Calculated properties

bare Co(0001) as against amorphous SiO₂ with 4.1 × 10¹⁴ OH/cm², initial uptake of HfI4 with no inhibitor, partial pressure of the precursor: 10 Pa / transition-state theory on r2SCAN+rVV10 (no better than guessing on published processes) (remark: this method missed its lab check on sticking probabilities; first steps on ideal surfaces, not a film's selectivity; one patch of a glass that a learned potential made; the reference surface relaxed to a lower form; the slab has a lower form; this approach missed its lab check on selectivity; uptake on Co(0001) may be too high) / log10(R_Co(0001)/R_SiO₂) for uptake at 150 °C 0.0 / log10(R_Co(0001)/R_SiO₂) for uptake at 250 °C 0.0 / log10(R_Co(0001)/R_SiO₂) for uptake at 350 °C 0.0